DFT results

Neutral Ga_In (next to 4 As) in As6Ga5In2Sb (#160) (42 atoms per supercell) was studied in HSE, where its calculated max. energy gap near EF equals 0.237 eV and its calculated HOMO-LUMO energy gap ΔEHL equals 0.237 eV. Within PET-OMat-S (machine-learned potential), neutral V_Au in AuBrCa2O2 (#166) (24-atom simulation cell, with respect to the elemental phases) is found to have a formation enthalpy of 1.40 eV. Ta2MoS5Se (Cm) was studied in HSE06+D3(BJ), where its cell volume per atom equals 17.9 Å³/atom. Within HSE06+SOC, As_Se (site 2 of 7) in Ga4GeSe7 (#7) (1 out of 28) is found to have a calculated max. energy gap near EF of 1.401 eV, a calculated HOMO-LUMO energy gap ΔEHL of 0.935 eV, a net spin magnetic moment per cell of 0.984 μB, a maximum site-projected spin moment of 0.334 μB and a largest magnitude of the atomic orbital moment μL of 0.002 μB. Within r²SCAN+D3(BJ), S_Se (site 4 of 8) in Mo2Se8TiW (#8) (1 out of 16) is found to have a density of states within about 0.4 eV of the Fermi energy of 0.325 states/eV per atom. Within r²SCAN, CrMnV3(001) (#63) (t_film = 8.1 Å) is found to have a surface formation energy of 3.17 J/m2. ClSbSr4Te2(100) (#139) (t_film = 16.3 Å) was studied in GGA-PBEsol, where its E_vac − E_VBM equals 3.69 eV. HfInNiPt(110) (#216) (t_film = 11.3 Å) was studied in HISS+SOC, where its density of states within about 0.2 eV of the Fermi energy equals 0.356 states/eV per atom.